First-principles data

mullite-type Bi2Fe4O9
functional: r2SCAN+U, by a search for non-collinear orders
M_tot (noncollinear): 0.00 μB per formula unit

TiCrIr2B2 [P-62m, no. 189]
functional: r2SCAN, by a search for non-collinear orders
M_tot (noncollinear): 0.00 μB per formula unit

CaVO2 [R-3m]
functional: r2SCAN+U, by a search for non-collinear orders
M_tot (noncollinear): 0.00 μB per formula unit